{"formula": "amorphous In-Zn oxide (In:Zn = 1:2)", "case": "Zn atom (bonded to 4 O; 3.99 Å from the defect) at interstitial H (charge +1; as a hydroxyl; nearest metals In at 2.5 Å, In at 2.5 Å, In at 2.6 Å, In at 2.7 Å and In at 3.5 Å)", "xc": "r2SCAN", "remark": "such values missed their lab check; a learned potential made the glass; includes a lasting rearrangement of the glass", "⁶⁷Zn quadrupolar coupling constant C_Q [MHz]": 22.3, "asymmetry parameter η of the electric field gradient tensor": 0.80}
{"formula": "amorphous Ga-Zn oxide (Ga:Zn = 1:1)", "case": "Zn atom (bonded to 4 O; 2.95 Å from the defect) at an O vacancy (charge +2; the missing O was bonded to 3 Ga; nearest metals Ga at 1.8 Å, Ga at 2.2 Å, Ga at 2.5 Å, Zn at 2.9 Å and Zn at 3.8 Å)", "xc": "r2SCAN", "remark": "such values missed their lab check; a learned potential made the glass; includes a lasting rearrangement of the glass", "⁶⁷Zn quadrupolar coupling constant C_Q [MHz]": -23.7, "asymmetry parameter η of the electric field gradient tensor": 0.55}
{"formula": "amorphous Ga-Zn-O with Ga:Zn = 1:2", "case": "Zn atom (bonded to 5 O; 3.29 Å from the defect) at an O vacancy holding one H (charge +1; as H on metal; the missing O was bonded to 1 Ga and 2 Zn; nearest metals Ga at 1.7 Å, Zn at 1.9 Å, Zn at 3.3 Å, Zn at 3.3 Å and Ga at 3.3 Å)", "xc": "LAK on r2SCAN geometries", "remark": "such values missed their lab check; a learned potential made the glass", "⁶⁷Zn quadrupolar coupling constant C_Q [MHz]": -18.6}
{"formula": "amorphous Ga-Zn-O with Ga:Zn = 1:5", "case": "Zn atom (bonded to 4 O at 1.85 to 2.37 Å), quenched, defect-free, sample ID 6", "xc": "HSE06 on r2SCAN geometries", "remark": "such values missed their lab check; a learned potential made the glass", "⁶⁷Zn quadrupolar coupling constant C_Q [MHz]": -42.5}
{"formula": "amorphous In-Zn-O with In:Zn = 1:5", "case": "Zn atom (bonded to 4 O; to 3 O without the defect; 3.40 Å from the defect) at interstitial H (charge -1; as H on metal; nearest metals Zn at 1.7 Å, Zn at 1.7 Å, Zn at 1.7 Å, Zn at 3.3 Å and Zn at 3.4 Å)", "xc": "HSE06 on r2SCAN geometries", "remark": "such values missed their lab check; a learned potential made the glass; usually not the lowest form at this charge; the sign means little, as η is near 1", "⁶⁷Zn quadrupolar coupling constant C_Q [MHz]": -13.0}
{"formula": "amorphous In-Zn-O with In:Zn = 1:1", "case": "Zn atom (bonded to 4 O; 3.45 Å from the defect) at interstitial H (charge -1; as a hydroxyl; nearest metals In at 2.2 Å, Zn at 2.3 Å, Zn at 2.3 Å, Zn at 2.5 Å and Zn at 2.8 Å)", "xc": "r2SCAN", "remark": "such values missed their lab check; a learned potential made the glass; it may ionize in a larger cell; metals trap two of the electrons, and in HSE06 such forms are almost never as stable as charge +1", "⁶⁷Zn quadrupolar coupling constant C_Q [MHz]": 20.3, "asymmetry parameter η of the electric field gradient tensor": 0.29}